- Nb5Pd2 (space group I4/mmm), (100) surface, 6.6 Å film: r²SCAN DOS near E_F (about ±0.2 eV) 1.177 states/eV per atom
- MgAu2Bi (space group P4/mmm): HSE12s DOS near E_F (about ±0.2 eV) 0.294 states/eV per atom, average electron speed at the Fermi level 10.06 10⁵ m/s
- In1 Rh2 Ta2(001) surface (space group I4/mmm, #139), thickness t = 8.4 Å: LDA DOS near E_F (about ±0.2 eV) 1.126 states/eV per atom
- Fr2NbBr6 (space group Fm-3m), (110) surface, 3.8 Å film: r²SCAN DOS near E_F (about ±0.2 eV) 1.619 states/eV per atom